DFT results

Within RPBE//rev-vdW-DF2, F atom adsorbed on the Al/Ni-terminated (110) surface of NiAl (remark: the same calculation in rev-vdW-DF2 missed its lab check on binding energies) is found to have a harmonic free energy of adsorption at 10 Pa (200 °C) of -3.47 eV, a harmonic free energy of adsorption at 10 Pa (300 °C) of -3.27 eV and a harmonic free energy of adsorption at 10 Pa (400 °C) of -3.08 eV. the reaction 1/2 [RhCl(PF3)2]2(g) + 1/3 AlH3(N(CH3)3)(g) → Rh(s) + 1/3 AlCl3(g) + 1/3 N(CH3)3(g) + 2 PF3(g) + 1/2 H2(g) was studied in RPBE//rev-vdW-DF2 (remark: this method missed its lab check, putting depositions too far uphill), where its electronic reaction energy equals -0.12 eV, its reaction free energy with each gas at 1 bar (200 °C) equals -2.00 eV, its reaction free energy with each gas at 1 bar (300 °C) equals -2.35 eV and its reaction free energy with each gas at 1 bar (400 °C) equals -2.70 eV. Mg segregated to the Σ7 (21-30)[0001] symmetric tilt GB in hexagonal close-packed Ru (substitutional solute on the Ru site, 1.64 atoms nm⁻²) was studied in PBEsol + Landauer transport (remark: the same calculation in r2SCAN missed its lab check on pure metals' clean boundaries; may not be converged), where its specific resistance added to the clean boundary's equals 0.149 fΩ m², its specific resistance equals 0.728 fΩ m², its mean electron reflection probability equals 51.5 % and its Landauer conductance per area equals 0.7074 ×10¹⁵ S/m². An F atom (in C4F5; bonded to C; F-C 1.36 Å) of reacted hexafluorobutadiene (split into C4F5 (on Si) and F (on Si)) on Si(100)-(2×1), with one OH and one H on each dimer, and every OH on the same side of the row (coverage 0.85 per nm²) was studied in r2SCAN ΔSCF on r2SCAN+rVV10 geometries (remark: not checked against measurements; other products may be lower), where its core-level F 1s binding-energy shift (relative to F bonded to C in gaseous C4F6, 1.35 Å from its heavy neighbour) equals -1.96 eV, its initial-state part of the F 1s shift (relative to F bonded to C in gaseous C4F6, 1.35 Å from its heavy neighbour) equals -0.31 eV and its final-state (screening) part of the F 1s shift (relative to F bonded to C in gaseous C4F6, 1.35 Å from its heavy neighbour) equals -1.65 eV.